At the DFT-HSE06 level, Sn on Hf's site next to Y on Hf's site in monoclinic HfO2 (space group P21/c) (charge 0, spin 1/2, about C1 symmetry, nucleus: Hf with 7 O at 2.03 to 2.20 Å, 2.2 Å from the atom with the most spin) (remark: the isotropic part lacks core polarization) shows a ¹⁷⁷Hf A-tensor eigenvalue of smallest magnitude of -9.47 MHz, a ¹⁷⁷Hf HFC principal value Aii (second largest in magnitude) of -10.1 MHz and a ¹⁷⁷Hf HFC principal value Aii (greatest in magnitude) of -11.3 MHz.